First-principles data

InGaZnO$_{4}$ (indium gallium zinc oxide) (P2/m, No. 10), Ir on the Ga site (IrGa), with its cations ordered, net spin 0 μB at charge +2 and 1 μB at charge +1 by HISS + one-dimensional multiphonon theory with HSE06 coupling (remark: other routes probably dominate; depends on where the coupling is taken; such values missed their lab check badly, and real capture can be far faster) -> σ$_{n}$(T = 300 K) for direct multiphonon capture of an electron at a defect of charge +2 7.1e-18 cm²